DFT results

Within r²SCAN, rhombohedral Gd2PtAl6Si4 (space group R-3m) is found to have a sizes of spin moments (with spin-orbit coupling, Gd) of 7.06 μB and a net spin moment (with spin-orbit coupling) of 14.46 μB per formula unit.
Within r²SCAN, trigonal LaPdPt2Al2 (space group P-3m1) is found to have a field gradient Vzz (Pt) of 12.5 ×10²¹ V/m² and a field gradient's asymmetry (Pt) of 0.00.
Within r2SCAN + spin-orbit coupling, orthorhombic Ti3MnAl2 (space group Cmmm) is found to have a magnetic anisotropy constant of 0.013 MJ/m³ and a magnetic anisotropy energy of 0.0019 meV per magnetic atom.
Within r²SCAN, Y2CoPtSi4 (space group Amm2) is found to have a field gradient Vzz (Pt) of -4.58 ×10²¹ V/m² and a field gradient's asymmetry (Pt) of 0.91.
CsTlMoCl6 (space group P312) was studied in r2SCAN + spin-orbit coupling, where its magnetic anisotropy constant equals -0.18 MJ/m³ and its magnetic anisotropy energy equals -0.36 meV per magnetic atom.
Within r2SCAN+rVV10, PtO2/In2Se3-tet bilayer is found to have an interface dipole of 0.176 eV.
Hole-type charge carriers in monoclinic Ba3Mg2Sb4 (space group C2/m) was studied in r2SCAN + spin-orbit coupling (remark: The undoped crystal's own electrons and holes change the coefficient by 10 μV/K or more up to 10²⁰ per cm³ at 300 K, up to 10²⁰ at 600 K and up to 10²⁰ at 900 K, and the second set's often at heavier doping and lower temperature too. Those values, of which some even have their sign reversed, hang on the overlap, and on giving electrons and holes the same relaxation time. r2SCAN can close a real gap. HSE06 gives these bands no gap), where its Seebeck coefficient at 600 K (doping 1e+21 per cm³) equals 30 μV/K.
rhombohedral Hf3Fe8Zn (space group R3m) was studied in r2SCAN + spin-orbit coupling, where its magnetic anisotropy constant equals 0.16 MJ/m³, its magnetic anisotropy energy equals 0.021 meV per magnetic atom, its magnetic anisotropy field equals 0.37 T and its bound on the energy product equals 206 kJ/m³.
cubic MgGaF6 (space group Fm-3m) was studied in r²SCAN, where its spin wave stiffness equals 538 meV Å² and its exchange stiffness equals 1.9 pJ/m.
orthorhombic K2AuTaSe4 (space group Fddd) was studied in r2SCAN+rVV10, where its quadrupole coupling size (Au) equals 178 MHz and its highest NQR line (Au) equals 89.0 MHz.
Within r2SCAN+rVV10, orthorhombic BaAuBi3 (space group Pmn21) is found to have a field gradient Vzz (Au) of 7.94 ×10²¹ V/m² and a field gradient's asymmetry (Au) of 0.83.
Cr5Se6S2 (space group P-3m1) was studied in r2SCAN + spin-orbit coupling, where its magnetic anisotropy constant equals 0.84 MJ/m³, its magnetic anisotropy energy equals 0.27 meV per magnetic atom, its magnetic anisotropy field equals 5.7 T, its magnetic hardness parameter equals 2.78 and its bound on the energy product equals 27 kJ/m³.
the hexagonal CdS(0001)A/cubic PbS(111) interface was studied in r2SCAN+rVV10 with HSE06 band edges, where its valence offset (film less substrate) equals -1.58 eV and its conduction offset (film less substrate) equals 0.31 eV.
AuRhTe4 (space group C2/m) was studied in r2SCAN+rVV10, where its field gradient Vzz (Au) equals -24.4 ×10²¹ V/m², its field gradient's asymmetry (Au) equals 0.06, its quadrupole coupling size (Au) equals 323 MHz and its highest NQR line (Au) equals 162 MHz.
The 197Au Mössbauer spectrum of AuGeAs2 (space group I-42d) was studied in r²SCAN, where its quadrupole splitting (Au) equals 0.94 mm/s, its field gradient Vzz (Au) equals 8.85 ×10²¹ V/m² and its field gradient's asymmetry (Au) equals 0.00.
tetragonal AgGaSnSe4 (space group I-4) was studied in r2SCAN+rVV10 and r2SCAN, where its hole Frohlich coupling equals 0.949 and its hole polaron binding equals 23 meV.
Within r2SCAN+rVV10, tetragonal CoPt(101) grown on zircon-type NbBO4(110) is found to have an interface dipole of -1.62 eV.
An O-on-F antisite defect (OF) in monoclinic yttrium oxide fluoride (space group P21/c) (in the growth that favours it most) was studied in r2SCAN with HSE06 band edges, where its formation energy with Fermi level at valence band top (charge 0) equals 1.62 eV and its formation energy with Fermi level at valence band top (charge -1) equals 2.97 eV.
Within r²SCAN, the 197Au Mössbauer spectrum of tetragonal Mg8Au (space group I4/mmm) is found to have a quadrupole splitting (Au) of 0.62 mm/s, a field gradient Vzz (Au) of 5.86 ×10²¹ V/m² and a field gradient's asymmetry (Au) of 0.00.
Within r2SCAN + spin-orbit coupling, orthorhombic YScCo2Al (space group Imm2) is found to have a magnetic anisotropy constant of 0.051 MJ/m³ and a magnetic anisotropy energy of 0.014 meV per magnetic atom.
a cubic PdCu3(100) contact on tetragonal BiOF(001) was studied in r2SCAN+rVV10 with HSE06 band edges (remark: this method failed a lab check: a barrier's change between two metals on one substrate), where its electron barrier equals 0.84 eV.
Co at the Zr position (CoZr) in glassy O66.67Zr33.33 (mean over sites) was studied in r²SCAN (remark: the same calculation in HSE06 failed its lab check; a learned potential made the glass), where its transition level above valence band (-1/-2) equals 1.88 eV and its transition level above valence band (-2/-3) equals 3.83 eV.
rhombohedral BaLa2Ru (space group R3m) was studied in r²SCAN, where its mean Bader charge (Ba) equals 0.19 e, its mean Bader charge (La) equals 0.86 e and its mean Bader charge (Ru) equals -1.91 e.
Within r2SCAN with HSE06 band edges, a Bi self-interstitial (Bi_i) in rhombohedral silver bismuth diselenide (space group R-3m) (in the growth that favours it most) (remark: further charges may be stable) is found to have a formation energy with Fermi level at valence band top (charge +3) of 0.43 eV, a formation energy with Fermi level at valence band top (charge +2) of 1.14 eV, a formation energy with Fermi level at valence band top (charge +1) of 1.86 eV and a formation energy with Fermi level at valence band top (charge 0) of 2.59 eV.
Within r²SCAN, tetragonal V2Ir2Pd (space group P4/mbm) is found to have a field gradient Vzz (Ir) of -4.34 ×10²¹ V/m² and a field gradient's asymmetry (Ir) of 0.26.
The 193Ir Mössbauer spectrum of NiIrO4 (space group I41md) was studied in r²SCAN, where its quadrupole splitting (Ir) equals -3.63 mm/s, its field gradient Vzz (Ir) equals -22.9 ×10²¹ V/m² and its field gradient's asymmetry (Ir) equals 0.40.
FePd8Al2 (space group C2/m) was studied in r2SCAN + spin-orbit coupling, where its magnetic anisotropy constant equals 0.0075 MJ/m³ and its magnetic anisotropy energy equals 0.0075 meV per magnetic atom.
tetragonal Sc2IrO6 (space group P42/mnm) was studied in r²SCAN, where its quadrupole coupling size (Ir) equals 35.8 MHz and its highest NQR line (Ir) equals 17.9 MHz.
The 99Ru Mössbauer spectrum of La4RuAu (space group C2/c) was studied in r²SCAN, where its isomer shift against Ru metal (Ru) equals 0.12 mm/s, its quadrupole coupling (Ru) equals 0.87 mm/s, its field gradient Vzz (Ru) equals 11.3 ×10²¹ V/m² and its field gradient's asymmetry (Ru) equals 0.50.
Hole-type charge carriers in triclinic C4H12CaO10 (space group P-1) was studied in r2SCAN + spin-orbit coupling (remark: The holes are so heavy that they may hop rather than move in bands, which the calculation assumes), where its highest power factor over relaxation time (300 K) equals 6.9 ×10¹⁰ W/(m K² s), its highest power factor over relaxation time (600 K) equals 7.5 ×10¹⁰ W/(m K² s) and its highest power factor over relaxation time (900 K) equals 6.6 ×10¹⁰ W/(m K² s).
N-type carriers in antiperovskite Yb3PbO was studied in HSE06 + spin-orbit coupling, where its Seebeck coefficient at 600 K (doping 1e+18 per cm³) equals -35 μV/K, its Seebeck coefficient at 600 K (doping 1e+19 per cm³) equals -100 μV/K, its Seebeck coefficient at 600 K (doping 1e+20 per cm³) equals -132 μV/K and its Seebeck coefficient at 600 K (doping 1e+21 per cm³) equals -25 μV/K.
tetragonal Cd2OS (space group I-42d) was studied in HSE06 + spin-orbit coupling, where its undoped Seebeck coefficient (900 K) equals -616 μV/K.